Simulation summary

* V₇(BO₃)₈ (space group R-3, No. 148): r2SCAN+U density 3.82 g/cm³, energy above competing phases 45 meV/atom
* chalcopyrite CuGaS2 (space group I-42d), (102) surface: r2SCAN+rVV10 surface energy 0.77 J/m²
* Ac3SiS2 (space group Pmma), (001) surface: r2SCAN surface energy 0.55 J/m²
* La₂O (space group P4/mmm, No. 123): r2SCAN density 7.05 g/cm³, energy above competing phases 40 meV/atom, cohesive energy 5.57 eV/atom, states at Fermi level 0.99 per eV per atom
* La₃₂RuBi₁₅Sb₁₅Te (space group Pm-3m, No. 221): r2SCAN+rVV10 energy of formation -1.37 eV per atom
* Pb₂Ti₃O₈ (space group C2/m, No. 12): r2SCAN volume 13.9 Å³ per atom
* NaSbO₃ (space group R-3c, No. 167): r2SCAN net moment 0.00 μB per atom
* BiVS₃ (space group Pnma, No. 62): r2SCAN+rVV10 bulk modulus 49 GPa
* Li₄Sr₃Si₂N₆ (space group C2/m, No. 12): r2SCAN density 3.91 g/cm³, energy above competing phases -17 meV/atom, cohesive energy 4.39 eV/atom
* In₁₃Ga₁₄Sn₂P₂₇ (space group Pm, No. 6): r2SCANh volume 23.1 Å³ per atom
* Fe₃B₄ (space group Immm, No. 71): r2SCAN energy of formation -0.16 eV per atom
* RbAc₅P₄Te₂ (space group P-3m1, No. 164): r2SCAN calculated band gap 0.65 eV
* Mg2Zn (space group I4/mcm): r2SCAN energy of formation -0.08 eV per atom
* PbBi₂O₄ (space group P2₁, No. 4): optB86b-vdW net moment 0.00 μB per atom
* Sc₈NiRuPd₅Hg (space group P4/nmm, No. 129): r2SCAN largest atomic moment 0.39 μB, magnetisation 0.03 T, size of the spin polarisation at Fermi level 1 %, lead of parallel spins over the best other order 8 meV per magnetic atom
* (11-21) Ca₂₆ThC₂₇Se₉ surface (space group P3m1, No. 156): r2SCAN surface energy 0.86 J/m²